* TiB2 (P6/mmm), AlB2-type structure, in tension along [10-10], other stresses relaxed: r2SCAN Young's modulus (at small strain) 652 GPa